{"compound": "an extra Zn atom in amorphous SiBCN with 8% H", "system": "Fermi level at mid-gap", "method": "DFT (r2SCAN)", "remark": "not checked against measurements; the glass is a bond-switching model; no lower charge was tried; the guest binds to a flaw of the glass in some cells", "q of the most stable charge state [e]": 0.00}
{"compound": "HfO2/SiO2 on Si(110)", "system": "Si atom (bonded to 3 O at 1.63 to 1.73 Å; 1.4 Å from the defect's centre; 0.9 Å into the amorphous SiO2 from the SiO2/HfO2 interface nearest the channel's upper face) at an O vacancy (charge 0; 1.0 Å into the amorphous SiO2 from the SiO2/HfO2 interface nearest the channel's upper face) in a stack", "method": "r2SCAN ΔSCF on HSE06 geometries", "remark": "atoms' shifts narrowly missed their lab check; one small model of the interface; the frozen core made Si's shifts 12% too large in test molecules", "ΔBE (Si 2p, same atom, with defect minus without) [eV]": -1.33}
{"compound": "InF3(01-12) surface", "system": "ligand transfer F* + B(CH3)3 → CH3* + BF(CH3)2, which hands CH3 to a top In atom (originally bonded to 6 F), 1.17 nm² cell", "method": "r2SCAN+rVV10", "remark": "this method missed its lab check on barriers; a more strongly bound state lies off this path", "overall energy barrier, desorption included (largest energy rise from any state to any later state) [eV]": 0.78}
{"compound": "F interstitial defect in amorphous In2O3", "system": "mean over sites", "method": "HISS", "remark": "a learned potential made the glass; not checked against measurements; a lower hop is often missed; one hop doesn't show how mobile it is", "minimum F jump barrier, charge state -1 [eV]": 1.05}
{"compound": "[Ge(C2H5NO2)(OH)(H2O)]⁺(aq)", "system": "trigonal pyramidal, singlet, ligand bound by 1 carboxyl O, protonated at amine N; ligand, in any protonation state: glycinate", "method": "B3LYP-D4/C-PCM with no outer waters", "O-H bond distance (most positive H) [angstrom]": 0.974, "zero-point vibrational energy (ZPVE) [kJ/mol]": 318.3, "co-ordination number of the germanium centre": 3}
{"compound": "a-InGaO (In:Ga = 1:2)", "system": "In atom (neighbours O at 2.14, 2.14, 2.15, 2.21 and 2.29 Å; nearest metal Ga at 3.20 Å; 3.0 Å from the defect) at an O vacancy holding one H (charge 0; as H on metal; the missing O was bonded to 1 In and 2 Ga; nearest metals Ga at 1.7 Å, In at 2.1 Å, Ga at 2.4 Å, In at 3.0 Å and Ga at 3.6 Å)", "method": "DFT (r2SCAN)", "remark": "not checked against measurements; a learned potential made the glass; it may ionize in a larger cell; this method's Ga and In couplings were 30 to 70% too small in two measured radicals; the isotropic part lacks core polarization; this form is never the stable one in HSE06", "Fermi contact term for ¹¹⁵In [MHz]": 713, "principal hyperfine parameter Aii of ¹¹⁵In (smallest in magnitude) [MHz]": 694, "middle eigenvalue of the In-115 hyperfine matrix (ordered by magnitude) [MHz]": 696, "largest-magnitude eigenvalue of the In-115 hyperfine matrix [MHz]": 748}
{"compound": "bixbyite Y2O3", "system": "pair made of germanium on the yttrium site and a native oxygen interstitial, charge 0, spin 1/2, on the Y site with 6 O at a mean 2.28 Å, about C1 symmetry, nucleus: O with 1 Ge at 1.75 Å and 3 Y at 2.43 to 3.03 Å, 2.19 Å from the atom with the most spin", "method": "hybrid DFT (HSE06)", "remark": "this charge is never the stable one", "¹⁷O principal hyperfine coupling constant (smallest in magnitude) [MHz]": -88.0, "principal component of A(¹⁷O) with the second-largest magnitude [MHz]": -88.5, "¹⁷O A-tensor eigenvalue of largest magnitude [MHz]": -156, "core spin-polarisation contribution to A_iso(¹⁷O) [MHz]": 18.1}
{"compound": "GaN", "space_group": "F-43m", "system": "in tension along [100], other stresses relaxed", "method": "DFT (r2SCAN)", "true tensile stress at 30% strain [GPa]": 66.8, "true tensile stress at 32.5% strain [GPa]": 70.2}
{"compound": "Si(OSiH3)(CH3)2–OSiH3 + H2F3⁻(aq) (Si–O cleavage, low-k SiCOH cluster model)", "system": "3 further explicit waters, etchant at 1 mol/L, associative path", "method": "ωB97M-V/C-PCM//B3LYP-D4", "remark": "this method missed its lab check", "G_rel of the reactant complex (RC) at 25 °C, with the infinitely separated reactants set to zero [kJ/mol]": 43.7, "Gibbs free energy of the first transition state (Si-F bond formation and 2 H transfers) relative to the separated reactants at 25 °C [kJ/mol]": 84.6, "Gibbs free energy of the intermediate (adduct) relative to the separated reactants at 25 °C [kJ/mol]": 67.1, "ΔG of TS2 vs. separated reactants (Si–O cleavage, 25 °C) [kJ/mol]": 70.6, "G(product complex) − G(separated reactants) at 25 °C [kJ/mol]": 41.0}
{"compound": "amorphous In-Ga oxide (In:Ga = 3:1)", "system": "O atom (bonded to 2 In and 1 Ga; 3.70 Å from the defect) at an O vacancy (charge +2; the missing O was bonded to 3 In; nearest metals In at 2.2 Å, In at 2.3 Å, In at 2.4 Å, Ga at 3.6 Å and Ga at 3.8 Å)", "method": "DFT (r2SCAN)", "remark": "not checked against measurements; a learned potential made the glass; includes a lasting rearrangement of the glass; without the cell's charged background, about 0.2 eV higher per unit of positive charge; with the core hole its sign may differ", "initial-state chemical shift of the O 1s binding energy from its mean in the defect-free film [eV]": -0.18, "initial-state contribution to the O 1s binding energy shift, referenced to the same atom with no defect present [eV]": -0.02}
{"compound": "wurtzite AlN", "space_group": "P63mc", "system": "Zr on Al's site next to Zr on Al's site, in its lowest form at each charge", "method": "DFT (r2SCAN)", "remark": "not checked against measurements", "P_min (q = +1, EF at VBM), lowest principal value of the elastic dipole tensor Pij (P > 0 for expansion) [eV]": 21.2, "second-largest principal value of the elastic dipole tensor Pij at q = +1 with the Fermi level at the valence band edge (positive sign for expansion) [eV]": 25.3, "elastic dipole tensor, max. principal value (q = +1, EF at VBM, > 0 for expansion) [eV]": 26.8}
{"compound": "Aurivillius-phase SrBi2Ta2O9", "space_group": "Cmc2_1", "system": "sodium on the strontium site", "method": "DFT (r2SCAN)", "number of unpaired electrons in the +1 charge state": 0.0, "number of unpaired electrons in the 0 charge state": 1, "number of unpaired electrons in the -1 charge state": 0.0}